compound & symmetry & case & functional & remark & γ$_{surf}$ [J/m^2] \\
\hline
TaPt & P4/mmm & (101) surface, 13.8 Å film & DFT-HSE06 & doubtful: it includes the strain energy of another functional's geometry & 2.47 \\
RuPtNi$_{2}$ & P4/mmm, No. 123 & (110) slab, 9.3 Å thick film & DFT-HSE06 & doubtful: it includes the strain energy of another functional's geometry & 2.54 \\